With DFT (r2SCAN), we obtain for KInBiH in No. 156 a theoretical direct gap Eg,dir of 0.415 eV.

Calculations on Eu2CuAu3Ge4 in No. 21 with PET-OMat-S (machine-learned potential) yield a formation energy of -0.5 eV atom⁻¹.

With MACE-MPA-0 (machine-learned potential), we obtain for Ag2ZnSiTe4 in I-42m (remark: without LO-TO splitting) a maximum zone-center phonon frequency (no LO-TO splitting) of 299 cm⁻¹.

With DFT (r2SCAN), we obtain for Cs2TaBr6 in No. 225 a formation energy of -1.7 eV atom⁻¹.

Experiment gives CaZrO3 (Pnma) a formation enthalpy of -1766.9 kJ/mol, or -3.6625 eV/atom (298 K). With MACE-MPA-0 (machine-learned potential), we obtain for CaZrO3 in No. 127 a formation energy of -3.3 eV atom⁻¹.

Calculations on SnTi2Te3Se3 in P3m1 with rev-vdW-DF2 yield a formation energy of -0.7 eV atom⁻¹.

Calculations on In2GaAl2As5 in No. 119 with DFT (PBEsol) (remark: without LO-TO splitting) yield a maximum zone-center phonon frequency (no LO-TO splitting) of 364 cm⁻¹.

Calculations on Mg2ZnHgSSe3 in No. 6 (external pressure of 2 GPa) with DFT (r2SCAN) yield an electron effective mass of 0.14 mₑ.

With r²SCAN+rVV10, we obtain for FePdS2 in No. 187 a density of states within about 0.2 eV of the Fermi energy of 0.543 states/eV per atom, an average electron speed at the Fermi level of 3.916 10⁵ m/s, an electron spin polarization in an energy window around EF of 31.18 % and a maximum local spin moment of 2.539 μ_B.

Calculations on NbMnSb in P4/nmm with N12 yield a formation energy of -0.2 eV atom⁻¹.

With LC-ωPBE, we obtain for PbTiAs2O8 in No. 12 (under biaxial strain of +1.5% in the (010) plane) a theoretical bandgap energy of 9.4 eV.

Calculations on VMn2 in No. 227 with DFT (r2SCAN) yield a Hill-averaged Poisson ratio of 0.349, a polycrystalline P-wave velocity of 7.050 km/s, a polycrystalline transverse sound velocity of 3.393 km/s and a Debye temperature from elastic wave velocities of 501.1 K.